Relaxed structures from a DFT study of an O vacancy in amorphous In-Ga-Zn oxide (In:Ga:Zn = 2:3:1)

They can include metastable forms and reference structures, such as a clean host or a free molecule. Learned potentials proposed many of the starting structures, and made any amorphous part.

A periodic cell (Ga36In24O101Zn12, charge +2), relaxed in HSE06:
173
Lattice="13.1329 0 0 0 13.1329 0 0 0 13.1329" pbc="T T T"
O 5.319 0.577 0.115
In 2.379 3.361 0.147
O 12.615 8.869 0.228
O 9.526 3.723 0.356
Ga 5.123 9.405 0.389
Ga 3.877 12.274 0.42
Ga 9.885 1.883 0.464
In 7.406 3.706 0.527
O 0.367 13.121 0.469
In 7.487 7.242 0.634
Ga 12.663 1.543 0.721
O 3.77 5.348 0.682
O 10.297 11.413 0.687
Ga 7.073 0.076 0.872
O 11.74 5.287 0.892
Zn 2.703 6.919 1.094
In 8.328 10.299 1.116
O 2.164 10.716 1.08
O 8.155 1.548 1.223
In 12.347 7.249 1.343
O 4.867 11.097 1.347
O 0.637 2.817 1.484
O 6.593 8.996 1.481
O 3.146 0.358 1.592
O 11.093 0.927 1.604
O 9.261 6.681 1.582
O 3.802 8.489 1.597
O 5.741 3.139 1.763
Ga 9.9 4.935 1.777
Ga 4.556 1.594 1.854
O 1.012 6.32 2.008
O 7.533 11.901 2.079
O 3.218 2.944 2.246
O 6.106 6.431 2.191
Ga 11.017 12.209 2.195
In 1.327 12.412 2.152
Zn 12.835 4.471 2.436
O 8.149 4.267 2.561
In 4.593 4.843 2.573
Ga 2.892 9.807 2.591
O 5.912 0.669 2.693
O 12.603 11.381 2.732
O 9.345 9.783 2.838
Zn 5.29 8.093 2.981
Ga 1.636 2.408 3.128
Zn 9.742 7.938 3.11
In 7.221 2.311 3.24
O 11.675 7.779 3.201
In 5.767 11.642 3.221
O 10.996 4.676 3.277
O 1.423 8.786 3.384
O 1.109 0.748 3.657
Ga 1.607 6.951 3.666
O 9.953 12.348 3.719
In 7.368 5.855 3.801
O 3.322 6.274 3.766
O 4.352 10.014 3.778
O 2.009 11.185 3.798
O 0.926 3.882 3.869
Ga 0.321 10.22 3.967
O 8.887 2.066 4.349
Ga 8.873 10.809 4.256
O 5.615 4.817 4.386
Zn 11.79 6.463 4.529
O 8.66 7.258 4.53
O 7.037 10.598 4.618
Ga 10.1 0.788 4.675
O 4.628 12.47 4.784
O 11.468 2.071 4.904
O 5.703 7.726 4.879
In 10.119 3.733 4.977
O 0.564 6.347 5.025
O 6.105 2.357 5.068
Ga 3.461 11.099 5.173
Ga 1.456 0.295 5.455
Ga 1.007 4.636 5.514
O 8.208 4.646 5.534
O 2.636 1.729 5.627
In 4.456 6.095 5.613
Ga 5.982 9.384 5.626
In 4.637 1.133 5.681
O 12.899 10.436 5.664
O 9.728 10.445 5.85
O 10.97 5.536 5.934
Ga 6.67 3.752 6.144
Zn 9.167 6.33 6.147
O 2.311 12.01 6.342
O 10.378 0.207 6.402
O 2.624 4.524 6.447
O 4.314 9.911 6.393
In 11.375 11.576 6.473
O 0.044 0.375 6.599
Ga 11.685 1.7 6.725
O 0.092 3.625 6.79
Zn 8.816 9.159 6.819
O 5.648 5.032 7.031
Zn 1.895 2.704 7.155
O 10.395 3.277 7.19
O 6.943 9.282 7.213
O 3.581 7.029 7.281
Zn 1.016 10.867 7.28
O 7.311 2.611 7.61
O 9.406 7.575 7.552
O 4.751 1.112 7.715
Ga 3.609 8.823 7.671
In 11.859 4.907 7.758
O 1.82 9.212 7.902
O 0.365 6.338 7.979
In 2.326 5.623 8.19
Ga 8.906 3.312 8.255
O 12.468 11.465 8.278
O 11.897 1.434 8.492
Ga 0.117 0.154 8.702
O 8.314 5.011 8.656
Ga 0.757 7.987 8.722
O 1.596 1.693 8.768
Ga 6.021 1.866 8.825
In 6.283 5.45 8.941
In 3.361 0.286 9.029
Ga 6.558 8.881 8.953
Ga 9.045 6.66 9.088
O 4.714 8.806 9.183
O 10.837 5.854 9.257
O 1.675 12.331 9.435
O 7.169 7.226 9.452
O 5.702 3.598 9.558
O 2.508 4.078 9.61
O 12.476 8.682 9.616
O 4.718 11.844 9.622
O 7.037 0.619 9.918
O 9.375 2.566 9.873
O 2.001 6.997 9.894
O 7.569 10.056 10.017
Zn 12.168 10.681 10.039
Ga 1.195 2.845 10.207
O 12.611 3.571 10.242
Ga 11.475 7.274 10.228
O 4.433 1.61 10.269
In 11.29 1.853 10.429
Ga 4.121 3.825 10.443
O 12.489 0.18 10.545
O 9.723 7.792 10.47
O 4.545 5.734 10.734
In 6.509 11.753 10.736
In 3.782 7.873 10.846
Ga 3.704 10.973 10.848
Ga 8.206 1.634 10.915
O 2.585 9.591 10.932
Ga 8.977 9.351 11.049
O 10.341 10.633 11.122
Ga 1.197 6.382 11.481
O 12.487 6.472 11.523
In 1.046 12.895 11.608
O 0.038 10.938 11.714
O 1.585 1.972 11.787
O 9.644 0.962 11.911
Ga 5.269 1.801 11.867
O 5.158 10.466 11.937
O 6.982 2.488 11.971
O 3.024 12.312 11.958
Zn 9.616 12.183 12.086
In 12.233 4.44 12.171
O 1.224 4.729 12.247
O 4.234 3.314 12.25
O 2.091 7.576 12.519
O 5.121 7.748 12.457
O 7.652 12.163 12.461
O 11.666 2.454 12.607
Ga 5.064 5.853 12.553
In 1.326 9.582 12.628
O 8.489 8.904 12.748
O 6.847 5.502 12.762
Zn 11.607 10.383 12.818
